First-principles data

1. fluorine-functionalized amorphous HfO2 at a coverage of 6.7 F/nm², tricarbonyl(trimethylenemethane)ruthenium adsorbed on a full inhibitor layer of aniline (bound by aniline → aniline*; 3.3 per nm²), less one molecule per cell,, lateral cell area 1.19 nm², under 10 Pa of gas: transition-state theory on r2SCAN+rVV10 (remark: not checked against measurements; one patch of a glass that a learned potential made; the slab has a lower form; with estimated vibrations) log10(equilibrium coverage) of the molecularly adsorbed species at 250 °C, as a fraction of sites and with reactions neglected -7.3